{"formula": "amorphous Ru70Ta30 with one Ru atom replaced by Ta", "case": "mean across local environments, one per site", "xc": "PBEsol on r²SCAN geometries", "remark": "not checked against measurements; a learned potential made the glass; only 1 site gave a value; sites were chosen for an easy hop of the host's atom", "attractive interaction energy with a neighbouring Ru vacancy (negative if repulsive) [eV]": 0.18, "hopping barrier to a neighbouring vacant Ru site [eV]": 0.36}
{"formula": "amorphous Ru50Ta50 with one Ru atom replaced by Y", "case": "mean across local environments, one per site", "xc": "RPBE on r²SCAN geometries", "remark": "not checked against measurements; a learned potential made the glass; only 1 site gave a value; sites were chosen for an easy hop of the host's atom", "attractive interaction energy with a neighbouring Ru vacancy (negative if repulsive) [eV]": 0.68}
{"formula": "amorphous Ru50Zr50 with one Ru atom replaced by Si", "case": "mean across local environments, one per site", "xc": "PBEsol on r²SCAN geometries", "remark": "not checked against measurements; a learned potential made the glass; sites were chosen for an easy hop of the host's atom", "attractive interaction energy with a neighbouring Ru vacancy (negative if repulsive) [eV]": -0.04, "hopping barrier to a neighbouring vacant Ru site [eV]": 1.42}
{"formula": "amorphous Ru50Ti50 with one Ru atom replaced by Ge", "case": "mean across local environments, one per site", "xc": "PBEsol on r²SCAN geometries", "remark": "not checked against measurements; a learned potential made the glass; sites were chosen for an easy hop of the host's atom", "attractive interaction energy with a neighbouring Ru vacancy (negative if repulsive) [eV]": 0.04, "hopping barrier to a neighbouring vacant Ru site [eV]": 0.47}
{"formula": "amorphous Ru80P20 with one Ru atom replaced by In", "case": "mean across local environments, one per site", "xc": "PBEsol on r²SCAN geometries", "remark": "not checked against measurements; a learned potential made the glass; sites were chosen for an easy hop of the host's atom", "attractive interaction energy with a neighbouring Ru vacancy (negative if repulsive) [eV]": 0.55}
{"formula": "substitutional vanadium on an ruthenium site in a-Ru50Ti50", "case": "mean across local environments, one per site", "xc": "RPBE on r²SCAN geometries", "remark": "not checked against measurements; a learned potential made the glass; sites were chosen for an easy hop of the host's atom", "attractive interaction energy with a neighbouring Ru vacancy (negative if repulsive) [eV]": -0.31, "hopping barrier to a neighbouring vacant Ru site [eV]": 0.43}
{"formula": "Ti on Ru's site in amorphous Ru72B28", "case": "mean over sites", "xc": "RPBE on r²SCAN geometries", "remark": "not checked against measurements; a learned potential made the glass; some hops differ from the host atom's; only 1 site gave a value; sites were chosen for an easy hop of the host's atom", "attractive interaction energy with a neighbouring Ru vacancy (negative if repulsive) [eV]": 0.03}